Computed values

wurtzite CdS (P6₃mc, hexagonal) (P = 3 GPa) was studied in PBE (remark: doubtful), where its mean clamped-ion dielectric constant equals 6.065 and its isotropically averaged refractive index n(λ → ∞) equals 2.463. Experimentally, CdS (P63mc) at ambient pressure has a refractive index of 2.6 (at 530 nm). Experimentally, CdS (wurtzite, P63mc) at ambient pressure has an electronic permittivity of 5.31.
Within PBEsol, spinel CdO₄Rh₂ (constrained to the ZnRh₂O₄ lattice) (remark: doubtful) is found to have a mean clamped-ion dielectric constant of 8.824 and an isotropically averaged refractive index n(λ → ∞) of 2.971.
Within PBE, B3 AlP (ε_[110] = -0.8%, uniaxial) is found to have a mean clamped-ion dielectric constant of 8.077 and an isotropically averaged refractive index n(λ → ∞) of 2.842. Experiment gives unstrained AlP (zinc-blende, F-43m) an electronic permittivity of 7.5. Experiment gives unstrained AlP (zincblende, F-43m) a refractive index of 3 (298 K).
Within PBEsol, BrLaS₄Sc₂ (P4/mmm, tetragonal) ([001]–[100] shear strain: +1.5%) (remark: doubtful) is found to have a mean clamped-ion dielectric constant of 6.165 and an isotropically averaged refractive index n(λ → ∞) of 2.483.
1T-HfS2 (P-3m1) was studied in LDA, where its mean clamped-ion dielectric constant equals 9.720 and its isotropically averaged refractive index n(λ → ∞) equals 3.118. Experiment gives HfS2 (P-3m1) an electronic permittivity of 5.3 (CdI2 type, in the basal plane, 298 K, infrared reflectance) and a refractive index of 2.49.
Within PBE, ordered Sn₀.₂Si₀.₈C (I4̄m2, tetragonal) ([100]–[001] shear strain: +3.6%) (remark: doubtful) is found to have a mean clamped-ion dielectric constant of 7.631 and an isotropically averaged refractive index n(λ → ∞) of 2.763.
Within LDA, S₄SnTi (I4̄, tetragonal) (ε_[001] = -1.5%, uniaxial) (remark: doubtful) is found to have a mean clamped-ion dielectric constant of 8.231.
ordered Mg₀.₅Zn₀.₅O (R3̄m, rhombohedral) ((0001)-plane biaxial strain: -4.5%) was studied in r2SCAN, where its mean clamped-ion dielectric constant equals 3.643.